Computed values

ZnSnF$_6$ (#148), ε$_{biax}$ = -3% in the (0001) plane
functional: r²SCAN
strain energy: 2.408 meV per atom
half-trace of the in-plane stress tensor (compression negative): -1.077 GPa

Zn$_2$GaPN$_4$ (#82)
functional: r²SCAN
remark: without LO-TO splitting
maximum zone-center phonon frequency (no LO-TO splitting): 884 cm-1

Ba$_3$CaSn$_2$Bi$_2$ (#69)
functional: PET-OMat-S (machine-learned potential)
V/N: 36.6 Å³ per atom

MoAgNi$_2$ (#119), cell parameters taken from MoRuNi$_2$
functional: r²SCAN
mean nearest-neighbor separation: 2.602 Å
⟨d⟩ from the Ag site to its 12 NNs: 2.605 Å

ZrZnAl$_2$ (#123)
functional: r²SCAN
computed bandgap: 0.00 eV

AlTe (#166), ε$_{biax}$ = -0.75% in the (0001) plane
functional: r2SCAN+D3(BJ)
ε$_{zz}$ (z normal to the (0001) plane): 0.427 %

CuInGeS$_4$ (#82)
functional: r²SCAN
remark: without LO-TO splitting
maximum zone-center phonon frequency (no LO-TO splitting): 382 cm-1

In$_2$Ga$_3$Sb$_5$ (#119)
functional: HSE
electron band mass: 0.02 m_e

Al4NP2As (Amm2)
functional: PET-OMAD-S (machine-learned potential)
bulk modulus B: 89 GPa

TlPbTeI (#160)
functional: r²SCAN
theoretical density: 7.034 g/cm³
mean nearest-neighbor separation: 3.303 Å
length of lattice vector a: 4.644 Å
lattice constant c: 25.26 Å
⟨d⟩ from the I site to its 6 NNs: 3.537 Å

La$_4$Se$_5$S (#6)
functional: AM05
remark: doubtful: it includes the strain energy of another functional's geometry
formation energy per atom: -1.97 eV/atom

InSnBi (F-43m)
functional: GGA-PBEsol
V/N: 32.4 Å³ per atom

PtZnSi$_4$N$_4$ (#132)
functional: HSE
computed direct band gap: 2.540 eV

InGaZnO$_4$ (#160), uniaxial strain ε = +1.5% along [1$\bar{1}$00]
functional: r²SCAN
lowest optical-branch frequency at the BZ center (negative for an imaginary mode): 89.89 cm-1
one-third of the trace of the high-frequency dielectric tensor: 4.094
long-wavelength index of refraction (isotropic average): 2.023
expt.: unstrained InGaZnO4 (phase not stated): electronic permittivity 3.6

BaGa$_4$Si$_3$ (#123)
functional: HSE
formation energy per atom: -0.11 eV/atom

Ru$_2$O$_2$IBr$_3$ (#1), cell parameters taken from Nb$_2$O$_2$IBr$_3$
functional: HSE
computed bandgap: 0.00 eV